DFT results

compound  space group  theory  average layer-to-layer distance [Å]
InSb3SeTe5  Pm  PBE+D3(BJ)  9.759
HfSn2SSe5  Cm, No. 8  PBE+D3(BJ)  6.059
HfTaSe4  P2/m, No. 10  PBE+D3(BJ)  6.076
WMoTe4  C2/m  rev-vdW-DF2  7.040
W5S6Se4  Cm, No. 8  PBE+D3(BJ)  6.230
ZrSnSe2S2  P2/m, No. 10  PBE+D3(BJ)  5.912
TiSnSe4  P2/m, No. 10  PBE+D3(BJ)  5.812
ZrTaS2Se2  Pm  r2SCAN+D3(BJ)  6.048
Pt2SSe3  P2/m, No. 10  r2SCAN+D3(BJ)  5.269
CaCdBr4  C2/m, No. 12  PBE+D3(BJ)  6.293
Bi3SbTe6  Pm, No. 6  PBE+D3(BJ)  10.04
CuGaI4  C2/m, No. 12  PBE+D3(BJ)  6.659